{"formula": "TaPO5", "sg": "C2/c", "case": "As_P defect, 1 in every 4 substituted", "xc": "r2SCAN", "remark": "doubtful", "substitution energy [eV]": 4.25}
{"formula": "W2Ni", "sg": "I4/mmm", "xc": "PBEsol", "volume per atom [Å3/atom]": 14.1}
{"formula": "WCr2P3", "sg": "P-6m2", "case": "(11-20) surface, 7.8 Å film", "xc": "MACE-MPA-0 (machine-learned potential)", "surface energy γ [J/m²]": 2.13}
{"formula": "B2PSb", "sg": "P3m1", "case": "(11-20) surface, 5.2 Å film", "xc": "revPBE", "remark": "doubtful: it includes the strain energy of another functional's geometry", "surface energy γ [J/m²]": 0.82}
{"formula": "PtNi3Al4", "sg": "P4/mmm", "case": "(110) surface, 4.1 Å film", "xc": "LDA", "work function φ [eV]": 4.87}
{"formula": "SnSSe", "sg": "P3m1", "case": "two-dimensional crystal, 4-layer stack", "xc": "HSE06@PBE", "remark": "doubtful", "EA [eV]": 5.40}
{"formula": "alpha-Sn", "sg": "Fd-3m", "xc": "PBE", "a-axis lattice constant [Å]": 6.635, "density ρ [g cm⁻³]": 5.399, "average nearest-neighbor distance [Å]": 2.873, "Sn–neighbour distance averaged over the 4 closest atoms [Å]": 2.873, "expt.": "a = 6.491 Å (diamond cubic, phase stable below 13.2 C), density = 5.7 g/cm³ (less dense allotrope)"}
{"formula": "HgZnSe2", "sg": "P6_3mc", "case": "(10-10) face, 10.8 Å thick", "xc": "r2SCAN+D3(BJ)", "valence band maximum below the vacuum level [eV]": 5.50}
{"formula": "Sn3Si7", "sg": "R3m", "case": "Bi_Sn defect (site 2 of 3), 1 in every 12 substituted", "xc": "PBEsol", "a-axis lattice constant [Å]": 4.097, "c [Å]": 49.95, "mean distance between the dopant and its 4 nearest neighbours [Å]": 2.675, "volumetric strain based on volume per atom [%]": 0.796}
{"formula": "Sc4AlN5", "sg": "C2/m", "xc": "PET-OMat-S (machine-learned potential)", "volume per atom [Å3/atom]": 11.0}
{"formula": "wurtzite MgO", "sg": "P6_3mc", "case": "(10-10) face, 5.7 Å thick", "xc": "MACE-MPA-0 (machine-learned potential)", "surface energy γ [J/m²]": 1.29, "expt.": "MgO (Fm-3m): surface energy = 1.2 J/m² (single crystal, solid-vapour)"}
{"formula": "HfN", "sg": "Fm-3m", "case": "Sn substituting for Hf, 1 in 16", "xc": "LDA", "a-axis lattice constant [Å]": 4.470, "mean distance between the dopant and its 6 nearest neighbours [Å]": 2.266, "volumetric strain based on volume per atom [%]": 1.572}
{"formula": "MoWSe4", "case": "sheet", "xc": "PBEsol", "valence band maximum below the vacuum level [eV]": 5.25}
{"formula": "InAl5As6", "sg": "P1", "case": "Si_Al defect (site 4 of 5), 1 in every 10 substituted", "xc": "PBE", "calculated largest spacing between adjacent energy levels near the Fermi level [eV]": 0.757, "calculated energy separation between the highest filled and lowest empty states [eV]": 0.000}
{"formula": "Ca2PI", "sg": "R-3m", "case": "(11-20) face, 4.3 Å thick", "xc": "AM05", "valence band maximum below the vacuum level [eV]": 3.53}
{"formula": "Ga2AsP", "sg": "Cm", "case": "(010) surface, 11.7 Å film", "xc": "PBEsol", "valence band maximum below the vacuum level [eV]": 5.19}
{"formula": "ZrMoN2", "sg": "P-6m2", "case": "(11-20) surface, 4.5 Å film", "xc": "PBEsol", "N(E) within ~0.2 eV of EF [states/eV per atom]": 0.645}
{"formula": "1T-SnSe2", "case": "Bi_Sn defect, 1 in every 9 substituted", "xc": "r2SCAN+rVV10", "calculated largest spacing between adjacent energy levels near the Fermi level [eV]": 0.274, "calculated energy separation between the highest filled and lowest empty states [eV]": 0.000, "expt.": "undoped SnSe2 (P-3m1): band gap = 1.0 eV"}
{"formula": "PtSeTe", "sg": "P3m1", "case": "(11-20) face, 9.8 Å thick", "xc": "PBEsol", "work function φ [eV]": 4.75}
{"formula": "2H beta-GaSe", "case": "two-dimensional crystal, 2-layer stack", "xc": "rev-vdW-DF2", "energy of cleavage [J/m²]": 0.25}
{"formula": "wurtzite GaP", "sg": "P63mc", "case": "(11-20) surface, 7.7 Å film", "xc": "PBEsol", "EA [eV]": 3.89, "expt.": "GaP (cubic, F-43m): electron affinity = 4 eV"}
{"formula": "tetragonal scheelite BiVO4", "case": "(001) face, 5.8 Å thick", "xc": "HSE03", "EA [eV]": 4.32}
{"formula": "NiCuAl2", "sg": "P4/mmm", "case": "(110) face, 8.2 Å thick", "xc": "WC", "calculated E_gap [eV]": 0.00}
{"formula": "cubic SrTiO3", "case": "F_O defect, 1 in every 24 substituted", "xc": "PBEsol", "remark": "doubtful", "substitution energy [eV]": -0.46}
{"formula": "TiTaAl6", "sg": "Cmmm", "case": "neutral V_Ta defect, 32-atom simulation cell, with respect to the elemental phases", "xc": "rSCAN", "remark": "doubtful: it includes the strain energy of another functional's geometry", "energy of formation [eV]": 2.29}
{"formula": "SnPtS2Se2", "sg": "C2/m", "case": "two-dimensional crystal, 1-layer", "xc": "SevenNet-0+D3(BJ) (machine-learned potential)", "energy of cleavage [J/m²]": 0.43}
{"formula": "In4GaSbAs4", "sg": "Imm2", "xc": "PBE", "calculated E_gap [eV]": 0.00}
{"formula": "Ga2AlP2As", "sg": "P3m1", "case": "Sn_P defect (next to 1 Al and 3 Ga), 12.5% Sn substitution", "xc": "LDA", "a-axis lattice constant [Å]": 3.898, "c [Å]": 9.661, "mean distance between the dopant and its 4 nearest neighbours [Å]": 2.555, "volumetric strain based on volume per atom [%]": 2.971}
{"formula": "Zr2Ir", "sg": "I4/mcm", "case": "neutral V_Zr defect, 24 atoms per supercell", "xc": "r2SCAN", "N(E) within ~0.4 eV of EF [states/eV per atom]": 0.974}
{"formula": "TlSe", "sg": "I4/mcm", "case": "(101) face, 5.2 Å thick", "xc": "LDA", "remark": "doubtful: the cells may differ in a second way, such as a distortion that only some of them made, so their differences needn't come from the stated change", "EA [eV]": 4.26}
{"formula": "Bi4Se3Te3", "sg": "P2/m", "xc": "PBE+D3(BJ)", "volume per atom [Å3/atom]": 30.8}
{"formula": "HfSiC2", "sg": "R3m", "case": "(11-20) face, 9.9 Å thick", "xc": "r2SCAN", "surface energy γ [J/m²]": 1.53}